{"compound": "LaMo₂Sn₂C", "space_group": "P4/mmm, no. 123", "method": "DFT-LDA", "remark": "doubtful: it includes the strain energy of another functional's geometry", "E_f [eV/atom]": -0.22}
{"compound": "Na₂AlF₅", "space_group": "P4/mmm, no. 123", "method": "DFT-LDA", "E_f [eV/atom]": -3.42}
{"compound": "Zr2HgN", "space_group": "Cmcm", "method": "PET-OMat-S (machine-learned potential)", "E_f [eV/atom]": -1.08}
{"compound": "CdRhNiPb", "space_group": "F-43m", "method": "RPA@r2SCAN", "E_f [eV/atom]": 0.05}
{"compound": "Cs₂NaInH₆", "space_group": "Fm3̄m, no. 225", "method": "RPA@r2SCAN", "E_f [eV/atom]": -0.19}
{"compound": "ordered Ge₀.₃₇₅Si₀.₆₂₅", "space_group": "I4̄2m, no. 121", "method": "GGA-PBEsol", "E_f [eV/atom]": 0.01}
{"compound": "YAlGe", "space_group": "Cmcm, no. 63", "method": "r²SCAN", "E_f [eV/atom]": -0.61}
{"compound": "K₂RuBr₆", "space_group": "Fm3̄m, no. 225", "method": "SevenNet-l3i5 (machine-learned potential)", "E_f [eV/atom]": -1.05}